First-principles data

At the r2SCAN meta-GGA level, Hf₂Mg₂AsP₃ (Pm) (at 3 GPa) shows an electronic DOS in a window of about ±0.2 eV centered on the Fermi energy of 0.136 states/eV per atom.
According to r2SCAN meta-GGA, AlMgZr₈ (P4/m) has an electronic DOS in a window of about ±0.2 eV centered on the Fermi energy of 0.953 states/eV per atom.
At the DFT-LDA level, PdTaSi (P-62m) shows an electronic DOS in a window of about ±0.2 eV centered on the Fermi energy of 0.800 states/eV per atom.
According to r2SCAN meta-GGA, LaPdGe2Si (I4mm) (+1% biaxial strain in the (100) plane) has an electronic DOS in a window of about ±0.2 eV centered on the Fermi energy of 0.239 states/eV per atom and a mean in-plane normal stress in the tension-positive convention of 1.092 GPa.
At the HSE06 hybrid DFT level, Ga₃Cu₂Sr (P6/mmm) shows an electronic DOS in a window of about ±0.2 eV centered on the Fermi energy of 0.268 states/eV per atom.
According to r2SCAN meta-GGA, AuNi₂ (I4/mmm) has an electronic DOS in a window of about ±0.2 eV centered on the Fermi energy of 0.868 states/eV per atom, a Fermi-surface average of vF of 3.556 10⁵ m/s, a spin polarization near the Fermi level of -65.04 % and a maximum local spin moment of 0.750 μ_B.
At the BEEF-vdW level, Zn₂IrY₃ (P4/mmm) shows an electronic DOS in a window of about ±0.2 eV centered on the Fermi energy of 0.718 states/eV per atom.
At the HSE06 hybrid DFT level, Pt₂MnNb (I4/mmm) (remark: not the ground state) shows an electronic DOS in a window of about ±0.2 eV centered on the Fermi energy of 0.356 states/eV per atom, a spin polarization near the Fermi level of -33.43 % and a maximum local spin moment of 4.207 μ_B.
At the DFT (PBEsol) level, ZnNiNa₂O₄ (P2/m) (+2.4% uniaxial strain along [100], other dimensions held) shows an electronic DOS in a window of about ±0.2 eV centered on the Fermi energy of 0.351 states/eV per atom, a strain energy of 3.719 meV/atom and a uniaxial stress σ (positive in tension) of 4.885 GPa.
According to WC, Sc₄O₂SbTe (P-6m2) has an electronic DOS in a window of about ±0.2 eV centered on the Fermi energy of 0.438 states/eV per atom.
At the HSE06 hybrid DFT level, PdSc₂Si₂ (P4/mbm) shows an electronic DOS in a window of about ±0.2 eV centered on the Fermi energy of 0.382 states/eV per atom.
At the vdW-DF2 level, Cu₂ScSi₂ (I4/mmm) shows an electronic DOS in a window of about ±0.2 eV centered on the Fermi energy of 0.250 states/eV per atom.
At the r²SCAN+SOC level, ZnAu₂GeS₃Te (Cm) shows an electronic DOS in a window of about ±0.2 eV centered on the Fermi energy of 0.057 states/eV per atom.
At the r²SCAN+SOC level, TaGaP (P4/nmm) shows an electronic DOS in a window of about ±0.2 eV centered on the Fermi energy of 0.344 states/eV per atom.
According to N12, VSc₂C₂ (C2/c) has an electronic DOS in a window of about ±0.2 eV centered on the Fermi energy of 0.568 states/eV per atom.
At the optB86b-vdW level, NiRhSc₂ (P4/mmm) shows an electronic DOS in a window of about ±0.2 eV centered on the Fermi energy of 0.511 states/eV per atom and a Fermi-surface average of vF of 4.892 10⁵ m/s.
According to LDA (VWN), anti-NiAs-type NbN has an electronic DOS in a window of about ±0.2 eV centered on the Fermi energy of 0.211 states/eV per atom and a Fermi-surface average of vF of 4.440 10⁵ m/s.
According to PBEsol+SOC, GaCuTi₄ (I422) has an electronic DOS in a window of about ±0.2 eV centered on the Fermi energy of 1.358 states/eV per atom.
At the DFT-LDA level, GaBi₃P₄ (Pm) shows an electronic DOS in a window of about ±0.2 eV centered on the Fermi energy of 0.241 states/eV per atom.
At the r²SCAN+SOC level, Nb4TaMo (P-3m1) shows an electronic DOS in a window of about ±0.2 eV centered on the Fermi energy of 1.192 states/eV per atom.
At the HSE06 hybrid DFT level, Ba2Zn3Sn (Pmm2) shows an electronic DOS in a window of about ±0.2 eV centered on the Fermi energy of 0.464 states/eV per atom.
At the r2SCAN meta-GGA level, NiLaP (I4₁md) shows an electronic DOS in a window of about ±0.2 eV centered on the Fermi energy of 0.430 states/eV per atom.
According to r2SCAN meta-GGA, MoNbW₈ (P-1) (remark: doubtful) has an electronic DOS in a window of about ±0.2 eV centered on the Fermi energy of 0.420 states/eV per atom.
At the MS-PBEl level, Cu3Ni (Pmm2) (on the lattice of Cu3Al) shows an electronic DOS in a window of about ±0.2 eV centered on the Fermi energy of 0.510 states/eV per atom and a Fermi-surface average of vF of 4.472 10⁵ m/s.